First-principles data

RPBE//rev-vdW-DF2 predicts that the surface reaction CH3OH(ads) → CH3(ads) + OH(ads) on CO-covered Rh(211) (9.4 CO per nm²) (surface cell area 1.07 nm²) (remark: the layer rearranges into a higher form than its reference, and a lower one may exist) has an Ea,rev (from separately adsorbed products) of 1.53 eV.
r²SCAN molecular dynamics predicts that the recoil ejection of AlF from the surface of fluorinated α-Al2O3(0001), with 15.3 bridging F per nm², then modified (O replaced by 2 F: 4.4 per nm²) (single trajectory, E_recoil = 10.09 eV, whole-group kick of AlF (shared ligands counted) outward along the normal, 5 Al-F + 1 F-Al anchoring bonds, Al depth 1.17 Å below the highest atom, 1.37 nm² cell at 0 K) has a potential energy change ΔV at 8.42 fs along the trajectory of 1.90 eV, a potential energy change ΔV at 18.11 fs along the trajectory of 3.15 eV, a potential energy change ΔV at 28.96 fs along the trajectory of 3.91 eV, a potential energy change ΔV at 44.21 fs along the trajectory of 3.79 eV, a potential energy change ΔV at 62.19 fs along the trajectory of 4.72 eV and a potential energy change ΔV at 80.76 fs along the trajectory of 5.51 eV.
RPBE on r²SCAN geometries predicts that Mg migration by the vacancy mechanism in Ti2AlC (space group P63/mmc) (on Al's site, paired with a vacancy of Al) (remark: not checked against measurements) has an Eb(solute–vacancy), with Eb > 0 for attraction of 0.02 eV.
optB88-vdW//rev-vdW-DF2 predicts that the reaction Mo(PhEt)2* + O* → Mo(PhEt)* + cyclo[C(CH2CH3)(O)CHCHCHCHCH]* on Mo(321) precovered with 7.8 O per nm² (1.67 nm² cell, PhEt: ethylbenzene) (remark: the same calculation in rev-vdW-DF2 missed its lab check on clean surfaces' barriers; a pose with a barely broken bond is lower; an adsorbate's ring lies on the surface, and has nearly left its metal; an adsorbed state may be short-lived; the layer rearranges into a higher form than its reference, and a lower one may exist; the barrier may be far too high, as the path may not begin at the reactant's lowest pose; the path may rise further; the barrier may be too low, as DFT didn't follow the whole path; a lower path may have been missed; only an estimate, as no saddle converged) has an ETS − EIS, with the reactants adsorbed separately as the initial state of 4.11 eV.
rev-vdW-DF2 predicts that O adsorbed on Al-terminated RuAl(100) (adsorbate density 9.8 O nm⁻² (7/cell), lowest-energy position of the weakest-bound atom, remaining adsorbates on the surface) (remark: the layer reconstructs the surface, and other reconstructions may be lower) has a vibrational wavenumber of O in the frozen host (lowest of its three modes) of 310 cm-1, an O vibrational frequency (second highest of three modes, frozen lattice) of 444 cm-1 and an O vibrational frequency (highest of three modes, frozen lattice) of 642 cm-1.
LAK on r²SCAN geometries predicts that a Zn atom (with a share of the trapped electrons; neighbours O at 1.96, 2.01 and 2.16 Å; nearest metal Ga at 2.61 Å; 1.9 Å from the defect) at an O vacancy holding one H (charge -1; as H on metal; the missing O was bonded to 1 Ga and 3 Zn; nearest metals Ga at 1.7 Å, Zn at 1.9 Å, Zn at 2.1 Å, Zn at 2.3 Å and Ga at 3.5 Å) in a-Ga-Zn-O (cation ratio Ga:Zn = 1:2) (remark: such values missed their lab check; a learned potential made the glass; metals trap two of the electrons, and in HSE06 such forms are almost never as stable as charge +1) has a QCC C_Q for Zn-67 of 19.5 MHz and an EFG asymmetry parameter η of 0.51.
CCSD(T)//ωB97X-D3(BJ) predicts that the gas-phase dissociative ionization e⁻ + ScEt2(NH2) → ScEt2 + NH2⁺ + 2 e⁻ (remark: not checked against measurements) has a thermodynamic energy threshold E_thr at 0 K of 15.72 eV.
GGA-PBEsol gives perovskite-type NaTaO3 ((110) film at +2% biaxial strain, space group Pna21, pseudocubic axes a ≤ b) (remark: the same calculation in PBEsol on the r2SCAN+rVV10 structure missed its lab check) an electronic dielectric constant along a of 5.25, an ε∞ along b of 5.25 and a c-axis electronic dielectric constant of 5.12.
ωB97M-V/SMD//B3LYP-D4 gives the second transition state in the aqueous cleavage of the Al-N bond of AlF2(H2O)-NHAl(OH)2(H2O) (a cluster model of AlN) by H2O2 (keeping its O-O bond) (3 further explicit waters, etchant at 1 mol/L, a path on which the metal first binds the new group; at this point: Al-N breaks and H transfer) a Wiberg index of the scissile Al–N bond to the leaving group of 0.05, a net atomic charge of the aluminum centre from intrinsic atomic orbitals of 1.54 e and an IAO charge q(N) of the leaving atom of -1.10 e.
r²SCAN predicts that S on Si's site next to interstitial N in diamond cubic Si (space group Fd-3m) (charge 0, Cs symmetry, local vibrational mode: the highest of 3) (remark: a nearby empty level may soften the modes too much; may depend on the cell's size and k-points) has a Δω_harm (¹⁴N → ¹⁵N at the defect N) of -28.6 cm-1.
RPBE gives a single Pt adatom at a B step (with a triangular microfacet) of Os(0001) a relative energy of the lower-edge step site (terrace = 0) of -0.570 eV.
PBE0-D3(BJ)/SMD//B3LYP-D4 gives Si(OSiH3)2(SiH3)-H + HF2⁻ + NH4⁺ (aq), Si-H bond cleavage (Si native oxide cluster model) (3 additional explicit water molecules, 1 M preassociated etchant, associative pathway) (remark: this method missed its lab check; the change with temperature is unreliable) a decadic logarithm of the Eyring–Polanyi rate per bond in s⁻¹ at 80 °C with the pre-formed etchant complex at 1 mol dm⁻³ of 2.4.
HSE gives a vacant arsenic site near the boundary between the HfO2 overlayer and gallium-terminated GaAs(001) (1.8 Å deep in GaAs, measured from interface 1 (upper cation-terminated (001) face of GaAs against HfO2), 4 Ga neighbours) (remark: one site in one model; a metastable level; this method missed its lab check) a +3/+2 trap level above the GaAs valence band edge of 0.36 eV, a thermodynamic transition level (+3/+2), energy below the conduction band edge of GaAs of 0.89 eV, a Fermi level above the amorphous HfO2 VBM at which charge states +3 and +2 have equal formation energy of 2.53 eV and a CTL (+3/+2) depth below the a-HfO2 CBM of 3.02 eV.
PBE0-D3(BJ)//ωB97X-D3(BJ) predicts that the gas-phase oxidative addition Cu(hfac) + CH3OH → CuH(CH3O)(hfac) (hfac: hexafluoroacetylacetonate) (remark: the same calculation in ωB97M-V missed its lab check on activation energies; the saddle lies below the product) has an activation enthalpy ΔH‡ at 298 K for the singlet pathway from isolated reactants of 108.2 kJ/mol.
PBEsol on rescaled r²SCAN geometries gives a free-standing 1.65 nm thick (101) film of Pt2Si (space group I4/mmm) (15 atomic layers, both faces Pt-terminated and cut 0.82 Å above the next Si layer, 300 K, current along [1-1-1]) (remark: not checked against measurements) a ballistic electrical conductance per unit transverse length of 11.4 G₀/nm, a Sharvin conductance per unit area of 0.538 ×10¹⁵ S/m², a ratio of ballistic conductance per cross-sectional area to that of the bulk of 0.662 and a conductivity ratio σ/σ_bulk assuming equal, constant relaxation times of 0.486.
HSE predicts that V_O with added N near the a-Al2O3/a-InGaZn4O7 interface (0.2 Å from interface 1 on the amorphous Al2O3 side) (remark: one site in one model; the defect moves or rebonds away from this site; includes a wider rearrangement of the stack; this method missed its lab check) has a Fermi level above the amorphous InGaZn4O7 VBM at which charge states +4 and +2 have equal formation energy of 1.10 eV.
r²SCAN predicts that an O vacancy filled by one H in amorphous In-Si-Zn oxide, In:Si:Zn atomic ratio 3:1:2 (remark: a learned potential made the glass; not checked against measurements) has a site-to-site standard deviation of the minimum single-hop barrier from metal-bound H to a hydroxyl, q = +1 of 0.31 eV and a standard deviation of the easiest single hop's barrier height over sites, for H hopping from metal to metal in charge state +1 of 0.52 eV.
r²SCAN on r²SCAN+rVV10 geometries predicts that intact adsorbed SiMe3(OH) on hydroxylated monoclinic HfO2(-111) surface (2.3 terminal OH/nm², 2.3 bridging OH/nm²) (coverage 0.76 × 10¹⁴ cm⁻²) has an adsorption-induced vacuum level shift ΔE_vac (relative to the surface without adsorbate) of -0.49 eV.
B3LYP-D4/C-PCM predicts that the second intermediate of Ga-As bond breaking in the aqueous etching of GaAs by HBr (modeled with the Ga(OH)2(H2O)-AsH2 cluster) (3 further explicit waters, etchant at 1 mol/L, its parts already together, a path on which the metal first binds the new group; at this point: with the bond whole and a new group other than water on the metal) has a Ga-As bond distance (bond to the leaving group) of 2.793 angstrom and an entering group–reaction centre–leaving group bond angle of 92 deg.
HSE gives a Sc–Ga defect pair (Sc_Hf–Ga_Hf) in Hf1 O4 Zr1 (space group Pc) (polar orthorhombic phase, Hf and Zr in alternate (001) planes, charge -1, spin 1/2, about C1 symmetry, nucleus: Sc with 7 O at 2.05 to 2.41 Å, part of the defect, 2.41 Å from the atom with the most spin) (remark: transition-metal guests' couplings missed their lab check; this charge is never the stable one) an isotropic component of the ⁴⁵Sc hyperfine interaction of -8.15 MHz and a b(⁴⁵Sc) (where A∥ = a + 2b) of 0.71 MHz.
optB88-vdW//rev-vdW-DF2 predicts that Al(CH3)2Cl adsorbed on Al-terminated θ-CuAl2(001) precovered with 2.2 Me-amd per nm² (1.83 nm² cell, Me-amd: N,N'-dimethylacetamidinate) (remark: the same calculation in rev-vdW-DF2 missed its lab check on clean surfaces; the layer rearranges into a lower form than its reference) has an E_ads (negative if bound) of -1.68 eV.
HSE predicts that F incorporated on the O sublattice in zircon-type ZrSiO4 (total magnetic moment 1 μB for q = 0 and 0 μB for q = -1, metastable configuration at q = 0) (remark: one charge is never the lowest (negative U)) has an offset ΔQ of the potential energy curve minima for charge states 0 and -1 of 2.24 amu^½ Å and a largest atomic displacement between the 0 and -1 charge states of 0.18 angstrom.
optB86b-vdW on r²SCAN geometries gives Rh on Mo's site in MoN (space group Pnma) (rich limits set by the pure elements or spontaneous vacancies, ignoring other compounds) (remark: not checked against measurements; the perfect host can distort, which makes this less sure) a defect formation energy of dissolved Rh, Mo-rich chemical potentials, bulk Rh reference of 2.39 eV and a defect formation energy of dissolved Rh, N-rich chemical potentials, bulk Rh reference of 1.31 eV.
TASK gives an O vacancy with 2 N in place of 2 O beside it near the interface of Al2O3 on Si(001) (a-Al2O3 region, 0.2 Å from interface 1 (top face of Si(001) facing Al2O3)) (remark: one site in one model; a metastable level in HSE06; its rebonding leaves an atom further out short of a bond; its depth differs with its charge; the same calculation in HSE06 missed its lab check) a defect level (+1/0) above EV of silicon of 0.16 eV and a defect level (0/-1) above EV of silicon of 0.24 eV.